Simulation summary

1. Y2MgCu2 (P4/mbm): r²SCAN with the coupling to phonons linear specific heat coefficient γ_el (r2SCAN, incl. any SOC correction) 22.63 mJ/(mol K²)
2. Be2Si2Sb3P (C2): r²SCAN+rVV10 atomic volume 22 Å^3/atom
3. ScZr2Te4 (C2/m): the Boltzmann equation for a metal (r²SCAN, scaled by Ziman's formula, with PBEsol's spin-orbit correction) electrical resistivity due to phonon scattering at 77 K in the Ziman approximation, using r2SCAN with any correction for spin-orbit interaction 67.70 μΩ·cm
4. Ti4N5 (I4/m): DFT-r2SCAN smallest principal value of the phonon-limited resistivity tensor at 300 K 63.69 μΩ·cm
5. CdGa10O16 (R3m): DFT-HSE06 300 K lattice thermal conductivity (LTC) along a from the Peierls–Boltzmann equation using HSE06 6.18 W/m·K, b-axis lattice thermal conductivity at 300 K (HSE06, phonon BTE) 6.18 W/m·K, BTE-predicted c-direction phonon thermal conductivity κ_ph at 300 K in HSE06 8.17 W/m·K, phonon MFP at 50% of cumulative κ_L at 300 K from the HSE06 Boltzmann transport equation 65.9 nm, isotropic average of κ_l at 300 K in the absence of isotopic disorder (HSE06 Boltzmann transport calculation) 6.89 W/m·K, Γ_4ph/Γ_total of heat-carrying modes (300 K, BTE, HSE06) 6.0 %
6. TlFeBr3 (Pnma): r²SCAN+rVV10 density 6.09 g cm⁻³, E_hull (compound itself excluded from the hull) -24 meV/atom, cohesive energy 3.15 eV atom⁻¹
7. Mg3Hg2Se5 (C2): DD-r²SCANH with spin-orbit coupling calculated energy gap 2.3 eV
8. Sc3CrC3 (Cmcm), (010) surface plane, no spin: DFT-PBEsol workfunction 3.4 eV
9. strontium selenate (I41/a): r²SCAN+rVV10 incompressibility 82 GPa
10. Zn2BeO3 (Cmc21), temperature: 600, bands: hse06, carriers: electrons, doping: 19: strained cells' stresses (r²SCAN+rVV10) P-wave modulus M as provided to AMSET 266 GPa
11. Ca2Y2O5 (Cmce): DFT-r2SCAN lattice thermal conductivity along the a axis at 300 K from the Boltzmann transport equation with r2SCAN 3.48 W/m·K, component of the lattice thermal conductivity tensor along b at 300 K (DFT-r2SCAN, BTE) 2.96 W/m·K, r2SCAN BTE lattice thermal conductivity along c at 300 K 3.67 W/m·K, mean free path above which phonons carry half of the heat at 300 K (Boltzmann transport, r²SCAN) 11.3 nm, isotopically pure average lattice thermal conductivity at 300 K (r2SCAN, BTE) 3.37 W/m·K, four-phonon contribution to the total scattering rate of heat-carrying phonons at 300 K (BTE, r2SCAN) 10.4 %
12. Ca4GdSe5 (I4/mmm): DFT-r2SCAN density 4.60 g cm⁻³, E_hull (compound itself excluded from the hull) 14 meV/atom, cohesive energy 4.75 eV atom⁻¹, DOS at the Fermi level 0.20 per eV per atom
13. FeCo2 (P4/mmm): DFT-r2SCAN width of the hyperbolic energy window 0.00 eV, CIELAB chroma C*_ab 3, L* 76, a* (+ red, − green) 2, CIE b* -1, minimum plasma energy over polarizations 6.98 eV
14. Cu2HgSiTe2Se2 (C2): r²SCAN+rVV10 atomic volume 25 Å^3/atom
15. BiInTa2O8 (P-1): DFT-HSE06 calculated minimum direct band gap 4.48 eV, calculated band gap with SOC 4.28 eV
16. Sc5SbSe4 (Immm): r²SCAN+rVV10 density 5.20 g cm⁻³, E_hull (compound itself excluded from the hull) 44 meV/atom, cohesive energy 5.15 eV atom⁻¹, DOS at the Fermi level 0.56 per eV per atom
17. Zr3InN (Cmcm): DFT-r2SCAN atomic volume 19 Å^3/atom
18. La3SnN (Pm-3m): DFT-r2SCAN total magnetic moment per atom 0.0 μ_B/atom
19. Cr3BO6 (Pnma), (211) surface plane: DFT-r2SCAN surface energy γ 1.8 J/m²
20. HfTiPd6 (P63/mmc): DFT-r2SCAN total magnetic moment per atom 0.0 μ_B/atom
21. AgMg2InTe4 (I-42m): Boltzmann equation in r²SCAN+rVV10 coherence fraction κ_C/(κ_P + κ_C) at 300 K in vdW-corrected r2SCAN 2.87 %, anisotropy factor κ_lat(max)/κ_lat(min) at T = 300 K from the BTE with the r2SCAN meta-GGA 1.07, r2SCAN BTE phonon thermal conductivity κ_ph in the direction of poorest heat conduction at 300 K 2.37 W/m·K, r2SCAN+vdW average phonon linewidth-to-frequency ratio at 300 K 1.7 %, average κ_L at 300 K (BTE, r2SCAN) 2.47 W/m·K
22. Na2ThF6 (P321), gap: HSE06, wavelength: 150, thickness: 500: r²SCAN with independent particles and HSE06's gap, at 150 nm n at 150 nm (for ħω < direct E_g) 1.71, refractive-index anisotropy Δn at 150 nm (when below the direct energy gap) 0.007
23. Zr2NbC2 (C2/m), (001) surface plane: DFT-r2SCAN surface energy γ 2.2 J/m²
24. Ag2HgSiTe2Se2 (C2), element: Ag: DFT-HSE06 average binding energy E_b of Ag inserted into the lattice voids 0.02 eV, volume increase of the Ag-filled structure relative to the unfilled host 24.7 %, calculated bandgap of the Ag-filled structure 2.16 eV
25. Pd8GaSn2 (P4/mmm): DFT-r2SCAN density 10.84 g cm⁻³, E_hull (compound itself excluded from the hull) 38 meV/atom, cohesive energy 4.32 eV atom⁻¹, DOS at the Fermi level 0.28 per eV per atom
26. rutile-type manganese(II) fluoride: r²SCAN+U mean free path at which the normalized cumulative κ_ph reaches 0.5 at 300 K in r²SCAN+U BTE calculations 11.7 nm, four-phonon scattering fraction for heat-carrying modes at 300 K from the Boltzmann transport equation with r2SCAN+U 15.8 %
27. OsAs4 (C2221): DFT-r2SCAN incompressibility 129 GPa
28. CdSbP (C2): r²SCAN+rVV10 lattice thermal conductivity along the a axis at 300 K from the Boltzmann transport equation with r2SCAN 3.29 W/m·K, component of the lattice thermal conductivity tensor along b at 300 K (DFT-r2SCAN, BTE) 2.18 W/m·K, r2SCAN BTE lattice thermal conductivity along c at 300 K 2.46 W/m·K, mean free path above which phonons carry half of the heat at 300 K (Boltzmann transport, r²SCAN) 56.3 nm, isotopically pure average lattice thermal conductivity at 300 K (r2SCAN, BTE) 2.59 W/m·K, four-phonon contribution to the total scattering rate of heat-carrying phonons at 300 K (BTE, r2SCAN) 10.0 %
29. Na3GaS3 (P21/c): DFT-r2SCAN static dielectric constant ε_0 10
30. ScPtAl (Pnma): DFT-r2SCAN atomic volume 17 Å^3/atom
31. Ba4HfO6 (R-3c): DFT-r2SCAN largest eigenvalue of κ_lat (r2SCAN, phonon BTE, T = 300 K) 2.97 W/m·K
32. monocalcium aluminate (P21/m): r²SCAN+rVV10 density 3.66 g cm⁻³, E_hull (compound itself excluded from the hull) -16 meV/atom, cohesive energy 6.40 eV atom⁻¹ [experiment: CaAl2O4 (P21/c): density 2945 kg/m³ (X-ray)]